Simulation summary

- α-cristobalite SiO₂(101) slab with single (Q3) silanols at a coverage of 4.9 nm⁻², C atom (in C9H22N3, which has no bond to the surface; bonded to H, N and 2 C; one of 2 alike) of reacted N,N'-diisopropyl-N'',N''-dimethylguanidine (turned into C9H22N3 (with H from the slab, with no bond to the surface)), adsorbed at a surface density of 0.61 × 10¹⁴ per cm²: HSE06 ΔSCF on r²SCAN+rVV10 geometries (remark: its lab check passed, but had no case like this; other products may be lower) C 1s BE (vs. E_vac of the adsorbate-free surface, one-point calibration to experiment) 292.23 eV
- amorphous Al₂O₃ bearing 7.2 fluorine atoms per square nanometer, C atom (bonded to 3 H, and to Al of the surface) of intact adsorbed AlMe3, adsorbed at a surface density of 0.90 × 10¹⁴ per cm²: HSE06 ΔSCF on r²SCAN+rVV10 geometries (remark: its lab check passed, but had no case like this; one small patch, and a learned potential made the glass; the surface is metastable, as it has a lower form; partly dissociated, with a bond stretched by over 18%; at best metastable, as a reacted form is lower; a bond of the surface opens) C 1s BE (vs. E_vac of the adsorbate-free surface, one-point calibration to experiment) 290.61 eV
- bare Ru(0001), C atom (bonded to 2 H and 2 C; one of 2 alike) of intact adsorbed BuNH2, coverage 0.99 per nm²: PBEsol ΔSCF on r²SCAN+rVV10 geometries (remark: its lab check passed, but had no case like this) C 1s binding energy (referenced to the Fermi level, calibrated to one measured line) 284.72 eV
- RuAl(110) (clean surface), C atom (bonded to H, O and 2 C) of intact adsorbed iPrOH, adsorbed at a surface density of 1.00 × 10¹⁴ per cm²: r²SCAN ΔSCF on r²SCAN+rVV10 geometries (remark: its lab check passed, but had no case like this) C 1s binding energy (referenced to the Fermi level, calibrated to one measured line) 286.80 eV
- InGaZnO₄ (amorphous, bare surface), C atom (in C10H30N5Ta; bonded to 3 H and N; one of 10 alike) of reacted Ta(NMe2)5 (split into C8H24N4Ta (on Ga and O) and C2H6N (on Ga)), adsorbed at a surface density of 0.86 × 10¹⁴ per cm²: PBEsol ΔSCF on r²SCAN+rVV10 geometries (remark: its lab check passed, but had no case like this; one small patch, and a learned potential made the glass; other products may be lower) C 1s BE (vs. E_vac of the adsorbate-free surface, one-point calibration to experiment) 291.10 eV
- hydroxylated monoclinic HfO2(-111), with 2.3 terminal OH and 2.3 bridging OH per nm², C atom (bonded to 3 H and S) of intact adsorbed MeSH, coverage 0.76 per nm²: HSE06 ΔSCF on r²SCAN+rVV10 geometries (remark: its lab check passed, but had no case like this) C 1s BE (vs. E_vac of the adsorbate-free surface, one-point calibration to experiment) 290.51 eV
- Si(100)-(2×1), with one OH and one H on each dimer, and every OH on the same side of the row, C atom (in C12H33HfN4; bonded to 3 H and C; C-C 1.53 Å; one of 3 alike) of reacted Hf(NEtMe)4 (turned into C12H33HfN4 (with H from the slab, on O)), coverage 0.42 per nm²: HSE06 ΔSCF on r²SCAN+rVV10 geometries (remark: its lab check passed, but had no case like this; other products may be lower) C 1s BE (vs. E_vac of the adsorbate-free surface, one-point calibration to experiment) 289.63 eV
- clean (110) surface of tungsten, C atom (bonded to H, 2 C and Ru; C-C 1.42 to 1.47 Å, C-Ru 2.17 Å) of intact adsorbed Ru(EtCp)2, adsorbed at a surface density of 0.88 × 10¹⁴ per cm²: r²SCAN ΔSCF on r²SCAN+rVV10 geometries (remark: its lab check passed, but had no case like this; partly dissociated, with a bond stretched by over 18%) C 1s binding energy (referenced to the Fermi level, calibrated to one measured line) 284.21 eV
- Ir(111), with a quarter layer of O in fcc hollows (2×2), C atom (in CF; bonded to F, and to O and Ir of the surface) of reacted CF2 (split into CF (on Ir and O) and F (on Ir)), coverage 0.98 per nm²: r²SCAN ΔSCF on r²SCAN+rVV10 geometries (remark: its lab check passed, but had no case like this; other products may be lower) C 1s binding energy (referenced to the Fermi level, calibrated to one measured line) 287.20 eV
- gaseous bis(tert-butylimido)bis(dimethylamido)tungsten (W(NtBu)2(NMe2)2), C atom (bonded to 3 H and C; one of 6 alike), isolated, in vacuum: HSE06 ΔSCF on r²SCAN+rVV10 geometries (remark: its lab check passed, but lacked some of these elements) C 1s binding energy (referenced to the vacuum level, calibrated to one measured line) 289.88 eV, XPS chemical shift of C 1s vs. C bonded to 4 H in CH₄(g) -0.96 eV
- GaAs(110) (clean surface), C atom (bonded to 3 H and C) of intact adsorbed EtSH, adsorbed at a surface density of 0.74 × 10¹⁴ per cm²: HSE06 ΔSCF on r²SCAN+rVV10 geometries (remark: its lab check passed, but had no case like this) C 1s BE (vs. E_vac of the adsorbate-free surface, one-point calibration to experiment) 290.36 eV
- clean (110) surface of tantalum, C atom (in C8H10O2Ru; bonded to O and Ru, and to 3 Ta of the surface; one of 2 alike) of the adsorbed product of the step Ru(dmbd)(CO)3 → Ru(dmbd)(CO)2* + CO* (dmbd = 2,3-dimethylbutadiene), adsorbed at a surface density of 0.81 × 10¹⁴ per cm²: r²SCAN ΔSCF on r²SCAN+rVV10 geometries (remark: its lab check passed, but had no case like this; the product may have lower forms) C 1s binding energy (referenced to the Fermi level, calibrated to one measured line) 284.34 eV
- β-Si3N4(0001) with 6.0 NH2 and 6.0 NH per nm², C atom (in C4H14N3Ti; bonded to 3 H and N; one of 4 alike) of the adsorbed product of the step N-Ti(NMe2)3* + NH3 → N-Ti(NH2)(NMe2)2* + HNMe2 (earlier: Ti(NMe2)4 binds at N-H and loses NMe2 as HNMe2), coverage 0.67 per nm²: r²SCAN ΔSCF on r²SCAN+rVV10 geometries (remark: its lab check passed, but had no case like this; the product may have lower forms) C 1s BE (vs. E_vac of the adsorbate-free surface, one-point calibration to experiment) 289.82 eV
- (111) surface of TiN with a full oxygen overlayer where the next nitrogen layer would lie and hydrogen on every third oxygen atom, C atom (in C7H18NSi, which has no bond to the surface; bonded to 3 H and Si; C-Si 1.87 Å) of reacted trimethyl(pyrrolidino)silane (turned into C7H18NSi (with H from the slab, with no bond to the surface)), adsorbed at a surface density of 1.08 × 10¹⁴ per cm²: RPBE ΔSCF on r²SCAN+rVV10 geometries (remark: its lab check passed, but had no case like this; an idealized termination; other products may be lower; a charge-transfer final state, so the main line may lie higher) C 1s binding energy (referenced to the Fermi level, calibrated to one measured line) 286.05 eV
- Si₀.₅Ge₀.₅(100)-(2×1):H with one H per dimer atom, C atom (in C4H9O; bonded to 2 H, O and C) of reacted butanal (turned into C4H9O (with H from the slab, on Si)), adsorbed at a surface density of 0.82 × 10¹⁴ per cm²: HSE06 ΔSCF on r²SCAN+rVV10 geometries (remark: one random arrangement of the alloy; other products may be lower) C 1s BE (vs. E_vac of the adsorbate-free surface, one-point calibration to experiment) 290.76 eV
- gaseous methylsilane (SiH3Me), C atom (bonded to 3 H and Si), isolated molecule: PBEsol ΔSCF on r²SCAN+rVV10 geometries C 1s binding energy (referenced to the vacuum level, calibrated to one measured line) 290.49 eV, XPS chemical shift of C 1s vs. C bonded to 4 H in CH₄(g) -0.35 eV
- bare Mo(110), C atom (in C5H15N2Si; bonded to 3 H and N; C-N 1.45 Å; one of 2 alike) of reacted SiMe2(NMe2)2 (split into C5H15N2Si (on Mo) and CH3 (on Mo)), coverage 0.89 per nm²: r²SCAN ΔSCF on r²SCAN+rVV10 geometries (remark: its lab check passed, but had no case like this; other products may be lower) C 1s binding energy (referenced to the Fermi level, calibrated to one measured line) 285.50 eV
- clean (111) surface of copper, C atom (bonded to H, 2 C and Co; one of 5 alike) of intact adsorbed CoCp(CO)2, adsorbed at a surface density of 1.14 × 10¹⁴ per cm²: RPBE ΔSCF on r²SCAN+rVV10 geometries (remark: its lab check passed, but had no case like this) C 1s binding energy (referenced to the Fermi level, calibrated to one measured line) 284.41 eV
- clean NiSi(010) (Pnma setting, b the shortest axis), C atom (bonded to O and W, and to Si of the surface) of intact adsorbed W(CO)6, adsorbed at a surface density of 0.89 × 10¹⁴ per cm²: r²SCAN ΔSCF on r²SCAN+rVV10 geometries (remark: its lab check passed, but had no case like this; the thin slab distorts; the surface is metastable, as it has a lower form; a bond of the surface opens) C 1s binding energy (referenced to the Fermi level, calibrated to one measured line) 284.32 eV
- gaseous tricarbonyl(nitrosyl)cobalt (Co(CO)3(NO)), C atom (bonded to O and Co; one of 3 alike), isolated, in vacuum: PBEsol ΔSCF on r²SCAN+rVV10 geometries C 1s binding energy (referenced to the vacuum level, calibrated to one measured line) 293.85 eV, XPS chemical shift of C 1s vs. C bonded to 4 H in CH₄(g) 3.01 eV
- bare cubic TaN(100), distorted, C atom (in C4F2; bonded to C, and to N and 2 Ta of the surface) of reacted hexafluorobutadiene (split into C4F2 (on N and Ta) and 4 × F (on Ta)), coverage 0.65 per nm²: PBEsol ΔSCF on r²SCAN+rVV10 geometries (remark: its lab check passed, but had no case like this; the thin slab distorts; the surface is metastable, as it has a lower form; the slab is probably too thin, so it may be 0.4 eV off; other products may be lower) C 1s binding energy (referenced to the Fermi level, calibrated to one measured line) 284.46 eV
- NiAl(110) (clean surface), C atom (bonded to 2 H and 2 C) of intact adsorbed CpH, adsorbed at a surface density of 1.08 × 10¹⁴ per cm²: RPBE ΔSCF on r²SCAN+rVV10 geometries (remark: its lab check passed, but had no case like this) C 1s binding energy (referenced to the Fermi level, calibrated to one measured line) 284.89 eV
- clean CoSi₂(111) with the surface stacking sequence Si/Co/Si, C atom (in C4H12NSi; bonded to 2 H, N and C; one of 2 alike) of reacted SiH3(NEt2) (split into C4H12NSi (on Co and Si) and H (on Co and Si)), adsorbed at a surface density of 0.91 × 10¹⁴ per cm²: r²SCAN ΔSCF on r²SCAN+rVV10 geometries (remark: its lab check passed, but had no case like this; other products may be lower) C 1s binding energy (referenced to the Fermi level, calibrated to one measured line) 285.59 eV
- clean bixbyite Y₂O₃(111) surface, C atom (in C2H3O2; bonded to 3 H and C) of reacted acetic acid (split into C2H3O2 (on Y) and H (on O)), adsorbed at a surface density of 0.52 × 10¹⁴ per cm²: HSE06 ΔSCF on r²SCAN+rVV10 geometries (remark: its lab check passed, but had no case like this; other products may be lower) C 1s BE (vs. E_vac of the adsorbate-free surface, one-point calibration to experiment) 290.59 eV
- clean (111) surface of rhodium, C atom (in C4H9S; bonded to 2 H and 2 C; one of 2 alike) of reacted BuSH (split into C4H9S (on Rh) and H (on Rh)), adsorbed at a surface density of 1.01 × 10¹⁴ per cm²: r²SCAN ΔSCF on r²SCAN+rVV10 geometries (remark: its lab check passed, but had no case like this; other products may be lower) C 1s binding energy (referenced to the Fermi level, calibrated to one measured line) 284.40 eV
- gaseous trimethyl(methylcyclopentadienyl)platinum (Pt(MeCp)Me3), C atom (bonded to H, 2 C and Pt; C-C 1.41 to 1.43 Å, C-Pt 2.33 Å; one of 2 alike), isolated, in vacuum: RPBE ΔSCF on r²SCAN+rVV10 geometries (remark: its lab check passed, but lacked some of these elements) C 1s binding energy (referenced to the vacuum level, calibrated to one measured line) 290.13 eV, XPS chemical shift of C 1s vs. C bonded to 4 H in CH₄(g) -0.71 eV
- InP(110) (clean surface), C atom (in C2H6N; bonded to 3 H and N; one of 2 alike) of the adsorbed product of the step Hf(NMe2)4 → Hf(NMe2)3* + NMe2*, adsorbed at a surface density of 0.68 × 10¹⁴ per cm²: HSE06 ΔSCF on r²SCAN+rVV10 geometries (remark: its lab check passed, but had no case like this; the product may have lower forms) C 1s BE (vs. E_vac of the adsorbate-free surface, one-point calibration to experiment) 289.55 eV
- gaseous 1,3-cyclohexadiene (chd), C atom (bonded to 2 H and 2 C; one of 2 alike), isolated, in vacuum: HSE06 ΔSCF on r²SCAN+rVV10 geometries C 1s binding energy (referenced to the vacuum level, calibrated to one measured line) 290.72 eV, XPS chemical shift of C 1s vs. C bonded to 4 H in CH₄(g) -0.12 eV